Calculated properties

[r²SCAN] Sc4CoIn (Immm, orthorhombic): largest local spin moment inside an integration sphere = 0.21 Bohr magnetons
[r²SCAN+rVV10] KGdZnSe3 (Cmcm, orthorhombic): largest local spin moment inside an integration sphere = 6.98 Bohr magnetons, total energy of the lowest non-AM ordering minus that of the lowest AM ordering = -1.2 meV per magnetic atom
[r²SCAN] V2FeCoP2 (Pmc2_1, orthorhombic): largest local spin moment inside an integration sphere = 1.02 Bohr magnetons, total energy of the lowest non-AM ordering minus that of the lowest AM ordering = -3.6 meV per magnetic atom
[r²SCAN+U] CuNi2AsO6 (P1, triclinic): largest local spin moment inside an integration sphere = 1.64 Bohr magnetons
[r²SCAN+U] MnHfTaO6 (P4_2nm, tetragonal): largest local spin moment inside an integration sphere = 3.41 Bohr magnetons, total energy of the lowest non-AM ordering minus that of the lowest AM ordering = -10 meV per magnetic atom
[r²SCAN] Ta2Cr3Mn (R-3m, rhombohedral): largest local spin moment inside an integration sphere = 2.32 Bohr magnetons
[r²SCAN+U] Bi2MnRuO8 (Cmmm, orthorhombic): largest local spin moment inside an integration sphere = 3.56 Bohr magnetons
[r²SCAN] CsRbGd2O4 (P-6m2): largest local spin moment inside an integration sphere = 6.87 Bohr magnetons, total energy of the lowest non-AM ordering minus that of the lowest AM ordering = -4.1 meV per magnetic atom
[r²SCAN+U] Fr4PuO5 (I4, tetragonal): largest local spin moment inside an integration sphere = 1.97 Bohr magnetons
[r²SCAN] TaVRu (I4mm, tetragonal): largest local spin moment inside an integration sphere = 0.45 Bohr magnetons
[r²SCAN] MoFeRh14 (P4/mmm, tetragonal): largest local spin moment inside an integration sphere = 3.38 Bohr magnetons
[r²SCAN+U] BaMgFeF7 (P21/c): largest local spin moment inside an integration sphere = 4.04 Bohr magnetons, total energy of the lowest non-AM ordering minus that of the lowest AM ordering = -0.4 meV per magnetic atom